Crystal  Symmetry  Method  Electronic dielectric constant supplied to AMSET
K3SbSe3  P213  perturbation theory (r2SCAN)  4.1